Simulation summary

r2SCAN run on monoclinic Ga2O3, lead substitutional on gallium (Pb(Ga)), Ga site (6 × O, 1.94–2.07 Å), q = -1 finished: Bader charge of Ga (one atom 3.3 Å from the defect's centre, the lower in value of 2 sorts there) = 1.90 e, Bader charge of Ga (mean over 2 atoms 3.3 Å from the defect's centre, the higher in value of 2 sorts there) = 2.00 e, Bader charge of Ga (one atom 3.4 Å from the defect's centre) = 1.91 e
r2SCAN on r2SCAN+rVV10 geometries run on bare GaN(10-10), surface Ga atom (bonded to 3 N, and to O of the adsorbate; level with the adsorbate-free surface's top heavy atom) beside intact adsorbed O3, coverage 1.01 per nm² (remark: at best metastable, as a reacted form is lower) finished: Bader charge of Ga (ground state) = 1.68 e, Bader charge of Ga (with the core hole, counting its charge) = 2.00 e